Simulation summary

r²SCAN run on GePtO4 (Cmmm), on the lattice of SnPtO4 finished: electronic density of states near the Fermi level (within about 0.2 eV) = 0.114 states/eV per atom
MACE-MPA-0 (machine-learned potential) run on pyrochlore Lu2Ti2O7 (Fd-3m), at 3 GPa finished: cell volume per atom = 11.3 Å³ per atom
HSE06 run on ZrIn2Ga (I4/mmm, tetragonal), at p = 1.5 GPa finished: theoretical E_gap = 0.00 eV
r²SCAN run on Mg2ZnO3 (I4/mmm), -0.8% uniaxial strain along [001] finished: E_strained − E_unstrained = 0.494 meV atom⁻¹, uniaxial normal stress (compression negative) = -1.986 GPa
MS2 run on Ti2N2O (I4/mmm, tetragonal), keeping the Zr2N2O lattice finished: theoretical E_gap = 1.13 eV
PBEsol run on ZrTiZnGa (I-4m2, tetragonal) finished: θD from elastic constants = 355.1 K
PBEsol run on Mg2ZrO4 (C2/m, monoclinic) finished: cell volume per atom = 12.9 Å³ per atom
r²SCAN run on CsRb3S2 (P-4m2, tetragonal) (remark: without LO-TO splitting) finished: ω_max(Γ) = 179 cm-1
HSE06 run on Sc2AlN3 (Immm) finished: longest N bond length in the first coordination shell = 2.247 Å
CAM-B3LYP run on RbMgH2F (P4/mmm, tetragonal) finished: softest optical mode frequency at q = 0 (negative if unstable) = 162.1 cm-1
PBEsol run on MoNiSn (P6_3/mmc, hexagonal) finished: resistivity–mean free path product in the basal plane = 9.958 10⁻¹⁶ Ω m², (ρλ)_c = 8.817 10⁻¹⁶ Ω m², νH = 0.331, polycrystalline P-wave velocity = 5.444 km s⁻¹, transverse sound velocity vt of the polycrystalline aggregate = 2.735 km s⁻¹, θD from elastic constants = 369.2 K
PET-MAD-S 1.6 (machine-learned potential) run on calcium peroxide (C2/c, monoclinic) finished: mean κ_lat (T = 300 K) = 13.05 W m-1 K-1, direction-averaged lattice contribution to the thermal conductivity at 300 K with every element isotopically pure = 13.25 W m-1 K-1
r²SCAN run on Sb3S2 (R-3m, rhombohedral) finished: theoretical E_gap = 0.00 eV
PET-MAD-S 1.6 (machine-learned potential) run on Cd3ZnS2Te2 (Pmm2, orthorhombic) finished: bulk modulus = 50 GPa
PET-MAD-S 1.6 (machine-learned potential) run on TaNbBi2 (Pmm2), -1% biaxial strain in the (010) plane (remark: without LO-TO splitting) finished: ω_max(Γ) = 232 cm-1
WC run on L21 ZrAu2In finished: electronic density of states near the Fermi level (within about 0.2 eV) = 0.344 states/eV per atom
PBEsol run on LaSiGe (P6/mmm, hexagonal) finished: electronic density of states near the Fermi level (within about 0.2 eV) = 0.716 states/eV per atom, ħω_p (directional average) = 5.582 eV, ωp (basal plane) = 6.141 eV, Drude plasma energy ħω_p along the c axis = 4.249 eV, orientationally averaged ρλ figure of merit = 9.633 10⁻¹⁶ Ω m², resistivity–mean free path product in the basal plane = 8.266 10⁻¹⁶ Ω m²
optB86b-vdW run on Cu4Zn2Si2Se5S3 (P1, triclinic), [001]–[100] shear strain: +6.75% finished: theoretical minimum direct band gap = 0.835 eV
r²SCAN+D3(BJ) run on SrAl2S4 (I422) finished: cell volume per atom = 23.1 Å³ per atom
r²SCAN run on divanadium carbide (P-31m, trigonal) finished: formation energy = -0.60 eV atom⁻¹; vs measured: V2C (β, hexagonal, P63/mmc): formation enthalpy -147.4 kJ/mol (298 K)
MACE-MPA-0+D3(BJ) (machine-learned potential) run on AgBO2 (C2/c) (remark: without LO-TO splitting) finished: ω_max(Γ) = 1070 cm-1
MGGAC run on TlCdPCl6 (P312, trigonal) finished: direction-averaged hole mass mh (harmonic mean) = 1.036 m₀
DD-r²SCANH run on Li3Cl2At (Imm2) finished: theoretical E_gap = 5.80 eV
PBEsol run on Nb2PbC (P6_3/mmc, hexagonal) finished: bulk modulus = 162 GPa